| formula | symmetry | system | theory | result |
|---|---|---|---|---|
| InGa4BN6 | Cm | - | PET-OMAD-S (machine-learned potential) | min. optical phonon freq. at Γ (imag. as negative) -308.5 cm^-1 |
| germanium selenide (GeSe) | - | isolated sheet | GGA-PBE | theoretical E_gap 1.13 eV |